When Cl atom adsorption on the (100) surface of cubic Cu (No. 225) (unreconstructed, with the step along [011], on the vicinal (9 -1 1) surface with terraces 11.4 Å wide, one Cl per 7.6 Å of step, with Cl in the terrace's middle, bonded to 2 Cu of the terrace) is calculated with DFT (PBEsol) (remark: not checked against measurements; on a coarse k-mesh; may be a saddle), the site energy referenced to the most favourable position at the centre of the terrace is 0.17 eV.